We ran optB88-vdW//rev-vdW-DF2 on the reaction Nb(CH3)3Cl2* → Nb(CH3)3Cl* + Cl* on Si-terminated NbSi2(10-12) precovered with 6.5 CH3 per nm² (1.53 nm² cell) (remark: the same calculation in rev-vdW-DF2 missed its lab check on clean surfaces' barriers; the barrier may be far too high, as the path may not begin at the reactant's lowest pose; the surface itself rearranges; the layer rearranges into a higher form than its reference, and a lower one may exist; may include a further rebuilding of the surface; no saddle was found on the path; it binds differently on the clean surface) and found that its change in peak energy of the proposed reaction pathway from the clean surface, both referenced to the gas phase is 2.59 eV.

When the reaction MoBr4* → MoBr3* + Br* on Mo(110) precovered with 10.7 Si per nm² (1.12 nm² cell) is calculated with RPBE//rev-vdW-DF2 (remark: the clean surface's value is doubtful; no saddle was found on the path), the change in peak energy of the proposed reaction pathway from the clean surface, both referenced to the gas phase is 3.28 eV.